Simulation summary

InMnZnS<sub>4</sub> (Imma, #74) by DFT-r2SCAN -> elastic constant C<sub>44</sub> 45.8 GPa, elastic constant C<sub>55</sub> 43.5 GPa, elastic constant C<sub>66</sub> 2.6 GPa